Computed values

crystal; symmetry; case; method; remark; result
HfFe2Al; P4/mmm, #123; neutral antisite iron on the hafnium sublattice, 32-atom supercell; r2SCAN; doubtful: two programs disagree under PBEsol; total spin magnetic moment of the cell 24.06 Bohr magnetons
Zr2PdS4; I41/amd; neutral Zr-on-Pd antisite, 28-atom cell; HISS; doubtful; "total spin magnetic moment of the cell 0.500 Bohr magnetons; max. atomic spin moment m_s 0.272 Bohr magnetons"
CaMg2Ti2O7; Imm2, #44; neutral titanium interstitial, 24-atom supercell; HLE16; -; "total spin magnetic moment of the cell 4 Bohr magnetons; max. atomic spin moment m_s 1.248 Bohr magnetons"
vacancy-ordered double perovskite K2RuBr6; -; neutral ruthenium vacancy, 36-atom supercell; HSE06; -; "total spin magnetic moment of the cell 10 Bohr magnetons; max. atomic spin moment m_s 1.684 Bohr magnetons"